compound	space group	system	theory	remark	relative energy E$_{rel}$ (ferromagnetic start = 0) [meV per Ni atom]
LaNiO$_6$Br	P312, no. 149	spins up-up-down	revPBE0	doubtful: the k-mesh, or the interpolation on it, may be too coarse	-7.766